Simulation summary

We ran LDA on Mn substituting for Ti in Ti2V3Fe (R-3m) (1 in 8) and found that its density of states within about 0.4 eV of the Fermi level is 0.991 states/eV per atom, its spin polarisation near the Fermi level is 6.92 % and its largest spin moment on one atom is 1.597 μB. We ran HSE06 on LiLaSn2 (Cmcm) and found that its theoretical band gap is 0.0 eV. We ran r2SCAN on ScNi4Cu (F-43m) and found that its lattice constant a is 6.645 Å. When Ba2RhNi2 (R-3m) is calculated with r2SCAN, the energy of formation is -0.1 eV per atom. When the (010) surface of InGa3P2As2 (Cm) (4.0 Å film) is calculated with HSE06@PBE, the ionization potential is 5.8 eV. We ran HSE06 on Fr2NbSeBr5 (I4mm) and found that its theoretical widest gap near the Fermi level is 2.320 eV and its theoretical gap between filled and empty levels is 2.320 eV. When a neutral lithium vacancy in LiFePb2O6 (R3) (40-site supercell) is calculated with BEEF-vdW, the density of states within about 0.4 eV of the Fermi level is 0.315 states/eV per atom, the spin polarisation near the Fermi level is -71.68 %, the net spin moment of the cell is 5.744 μB and the largest spin moment on one atom is 1.484 μB. We ran r2SCAN on Hf substituting for Ga in wurtzite GaAs (P63mc) (4.17% Hf) and found that its lattice constant a is 4.024 Å, its lattice constant c is 6.597 Å, its mean distance from the doped site to its 4 nearest neighbours is 2.579 Å and its change in volume per atom is 1.664 %. We ran HSE06 on ordered Rb1.5K0.5S (P-4m2) and found that its theoretical widest gap near the Fermi level is 2.919 eV and its theoretical gap between filled and empty levels is 2.919 eV. We ran optB88-vdW on a neutral arsenic vacancy (next to 6 Hf) in ordered Hf0.5Zr0.5Sb0.5As0.5 (P-3m1) (32-site supercell) and found that its density of states within about 0.4 eV of the Fermi level is 0.492 states/eV per atom. We ran PBEsol on a neutral Hg vacancy in HgMnO3 (R-3) (40-atom cell, from the pure elements) and found that its defect formation energy is 1.3 eV. When a neutral ruthenium vacancy in Ca2MgRuO6 (C2/m) (40-site supercell) is calculated with r2SCAN, the density of states within about 0.4 eV of the Fermi level is 0.267 states/eV per atom, the net spin moment of the cell is 0.000 μB and the largest spin moment on one atom is 0.796 μB. When LiPdH (P4/mmm) is calculated with r2SCAN, the density of states within about 0.2 eV of the Fermi level is 0.137 states/eV per atom. When Zr4Ta2SiC4 (C2/m) is calculated with BEEF-vdW, the density of states within about 0.4 eV of the Fermi level is 0.340 states/eV per atom and the energy of mixing from Zr4Ta2C5 and Zr4Ta2Si5 in the C2/m structure is 157.6 meV/atom. We ran r2SCAN on a (11-20)-oriented surface of Ru2RhCo3 (P3m1) (5.2 Å thin film) (remark: doubtful) and found that its work function is 4.5 eV. We ran PBEsol on LiMn3Pt4Sn4 (P-43m) and found that its energy of mixing from LiPtSn and MnPtSn in the F-43m structure is 5.609 meV/atom, its Poisson's ratio (Hill average) is 0.395, its longitudinal speed of sound in a polycrystal is 3.764 km/s, its transverse speed of sound in a polycrystal is 1.567 km/s and its elastic Debye temperature is 196.9 K. When ScPt5Pd2 (C2/m) is calculated with r2SCAN, the lattice constant a is 5.582 Å, the lattice constant b is 5.581 Å and the lattice constant c is 8.407 Å. We ran PET-OMat-S (machine-learned potential) on a neutral Sc-on-Al antisite (next to 3 Al, 12 Fe and 1 Sc) in ScFe8Al3 (P3m1) (36-atom cell, from the pure elements) and found that its defect formation energy is -0.4 eV. When thortveitite (scandium pyrosilicate) is calculated with N12, the theoretical widest gap near the Fermi level is 4.354 eV and the theoretical gap between filled and empty levels is 4.354 eV. We ran r2SCAN+D3(BJ)-ATM on W substituting for Ag in AgNCO (P21/m) (1 in 8) (remark: doubtful: it includes the strain energy of another functional's geometry) and found that its substitution energy is 4.0 eV. We ran r2SCAN on a (010)-oriented surface of GaAlS2Se (Cm) (9.3 Å thin film) (remark: doubtful: the cells may differ in a second way, such as a distortion that only some of them made, so their differences needn't come from the stated change) and found that its ionization potential is 6.4 eV. When a (110)-oriented surface of Co4Pt5Zn (P4/mmm) (7.6 Å thin film) is calculated with r2SCAN, the mean distance to the nearest neighbour is 2.603 Å, the distance between the film's outermost nuclei is 6.337 Å and the shortest distance between two atoms is 2.583 Å. We ran HSE06 on a (110)-oriented surface of TiRuCoGe (F-43m) (8.4 Å thin film) and found that its density of states within about 0.2 eV of the Fermi level is 0.242 states/eV per atom, its spin polarisation near the Fermi level is 62.83 % and its largest spin moment on one atom is 1.550 μB. We ran r2SCAN on the (100) surface of Co2Pt (Pnma) (5.1 Å film) and found that its theoretical band gap is 0.0 eV.